Calculations on the (01-18) surface of Ti4CN3 in R-3m with GGA-PBEsol yield an E_vac − E_F of 3.2 eV.

With r²SCAN, we obtain for interstitial H (H_i) in C3Ta2V2 in No. 12 a H binding energy (one added atom) of 0.13 eV, an effective volume of one added hydrogen atom of 1.5 Å^3 and a net cell magnetic moment change ΔM for one added H atom of 0.00 μB.

With r²SCAN, we obtain for Co9Hf2Th in No. 166 a theoretical density of 11.22 g/cm³, an E_hull (compound itself excluded from the hull) of 35 meV per atom, an E_coh of 5.26 eV/atom and a density of states at the Fermi level of 1.05 per eV per atom.

Calculations on Ir5Mn in No. 65 with r²SCAN yield a net magnetic moment μ of 0.4 μB/atom.